According to r²SCAN + one-dimensional multiphonon theory with HSE06 coupling, Ge on N's site in beta-Si3N4 (P63/m) (on the N site with 3 Si neighbours at a mean 1.73 Å, net spin 0 μB at charge +1 and 1 μB at charge 0) (remark: one charge is never the lowest (negative U); from an extrapolated curve; other routes probably dominate; depends on where the coupling is taken; such values missed their lab check badly, and real capture can be far faster) has an electron capture cross section by direct multiphonon emission at 300 K for the defect in charge state +1 of 8.4e-15 cm².